YScPtAu (P4mm) / r2SCAN / 4d-projected electron count per Y site in the occupied bands: 2.1 / occupied Y 4d band center relative to the Fermi level: -2.76 eV / 3d-projected electron count per Sc site in the occupied bands: 1.8 / occupied Sc 3d band center relative to the Fermi level: -2.71 eV / 5d-projected electron count per Pt site in the occupied bands: 9.0 / occupied Pt 5d band center relative to the Fermi level: -3.57 eV
Zr3Co8Zn (R3m) / r2SCAN / average net Bader charge per Zr atom: 1.48 e / average net Bader charge per Co atom: -0.55 e / average net Bader charge per Zn atom: 0.00 e
LaYCo2O6 (Pmc21) / r2SCAN+U / valence-band separation Ev1 − Ev2: 0.00 eV
RbTaI6 (F-43m) / r2SCAN+rVV10 shifted to the HSE06 gap / n∞: 2.40 / high-frequency relative permittivity: 5.76 / refractive index at 589 nm: 3.75 / absorption threshold for vertical transitions at α = 1 μm⁻¹: 1.72 eV / calculated excess of the optical onset over the energy gap: 0.15 eV / absorption threshold for vertical transitions at α = 10 μm⁻¹: 2.11 eV
C6H16N2O6 (P21) / r2SCAN+rVV10 shifted to the HSE06 gap / n∞: 1.55 / high-frequency relative permittivity: 2.41 / refractive index at 589 nm: 1.56 / birefringence Δn at long wavelengths: 0.065 / birefringence (λ = 589 nm): 0.070 / νd: 65
DyAgSe2 (P212121) / r2SCAN / electron effective mass along the a axis: 0.42 m_0 / me*[010]: 1.4 m_0 / electron effective mass along the c axis: 2.7 m_0
LaScSn (P4/nmm) / r2SCAN / ΔEf: -0.8 eV per atom
TaPd2 (Immm) / r2SCAN / Ta 5d partial density of states at the Fermi level per eV per Ta atom: 0.97 / Pd 4d partial density of states at the Fermi level per eV per Pd atom: 0.21
CaMgGa2Al2 (P-3m1) / r2SCAN / worst-axis ρ0λ: 14.8 ×10⁻¹⁶ Ω m²
PdAuGa4 (I41/amd) / r2SCAN / electronic density of states N(EF) with SO coupling: 0.35 per eV per atom
CsHgF6 (C2/m) / HSE06 / max abs(m) in Hg atomic spheres: 0.23 μ_B / max abs(m) in F atomic spheres: 0.20 μ_B
CaSn2S5 (P-1), 119Sn Mössbauer spectrum / r2SCAN+rVV10 / ⟨δ⟩ relative to CaSnO3 or SnO2: 1.29 mm/s